Computed values

Compound & Symmetry & Case & Theory & Remark & Result \\
\hline
Hg$_{2}$SSe & Amm2 & - & rev-vdW-DF2 & - & ρ 8.931 g/cm³; ⟨d$_{NN}$⟩ 2.694 Å; lattice parameter a 3.843 Å; length of lattice vector b 3.752 Å; unit-cell edge length c 13.21 Å; average distance from the Hg site to its 5 nearest neighbors 2.805 Å \\
SnInAg$_{2}$ & Cmmm & -1% biaxial strain in the (010) plane & r²SCAN & doubtful & N(E) within ~0.2 eV of E$_{F}$ 0.268 states/eV per atom \\